First-principles data

formula; symmetry; theory; result; observed
orthorhombic lanthanum germanide (LaGe); Cmcm; DFT (r2SCAN); "mass density 6.479 g/cm³; average distance from each atom to its closest neighbor 2.944 angstrom; cell parameter a 4.628 angstrom; b-axis length 11.35 angstrom; lattice parameter c 4.127 angstrom; average distance from the La site to its 7 nearest neighbors 3.239 angstrom"; -
cubic Pd3Ga7 intermetallic; Im-3m; DFT (r2SCAN); "mass density 7.916 g/cm³; average distance from each atom to its closest neighbor 2.580 angstrom; cell parameter a 8.782 angstrom; d_avg (Ga site to first-shell neighbours) 2.675 angstrom"; a = 8.76 Å (Ir3Sn7 type)